Computed values

[revPBE] Mo5Ge3 [I4/mcm], In substituting for Ge (next to 2 Ge and 8 Mo), 16.7% In: density of states within about 0.4 eV of the Fermi level = 0.637 states/eV per atom
[DFT-PBE] Zn3O2S(100) surface [Imm2, no. 44], t_film = 5.2 Å: mean distance to the nearest neighbour = 1.984 Å, distance between the film's outermost nuclei = 4.144 Å, shortest distance between two atoms = 1.878 Å
[DFT (LDA)] CdHgZnS3(010) surface [Imm2, no. 44], t_film = 4.0 Å: ionization energy = 5.81 eV
[DFT-PBE] BiInSb2Te6 [Imm2], neutral Te vacancy (site 5 of 6), 30-atom cell: density of states within about 0.4 eV of the Fermi level = 0.465 states/eV per atom
[revPBE+D3(BJ)] ZnGeN2 (zinc germanium nitride) [R3m, no. 160], neutral O interstitial, -0.8% biaxial strain in the (0001) plane of the ordered structure, 28-atom supercell: computed gap between filled and empty levels = 0.000 eV
[PW91] Ge2PBr, neutral P-on-Br antisite in a sheet, in-plane strain εxx = εyy = +2%, 32 atoms per cell (remark: doubtful): electron affinity = 4.77 eV
[PW91] AlSb (aluminum antimonide), (110) surface, t_film = 6.6 Å (remark: doubtful: it includes the strain energy of another functional's geometry): surface energy = 0.62 J/m²
[MACE-MPA-0 (machine-learned potential)] beta-Ge3N4 [P63/m]: volume = 12.7 Å³ per atom